First-principles data

r2SCAN+U+rVV10 shifted to the HSE06 gap run on TlMnSbCl₆ in No. 149 finished: RI (long-wavelength limit) = 2.00, electronic dielectric constant = 3.99, optical constant n at 589 nm = 2.08, birefringence Δn at long wavelengths = 0.023, optical anisotropy Δn (589 nm) = 0.026, Vd = 16
r2SCAN+rVV10 shifted to the HSE06 gap run on RbBiSnBr₆ in No. 149 finished: RI (long-wavelength limit) = 2.04, electronic dielectric constant = 4.18, optical constant n at 589 nm = 2.15, birefringence Δn at long wavelengths = 0.019, optical anisotropy Δn (589 nm) = 0.026, Vd = 13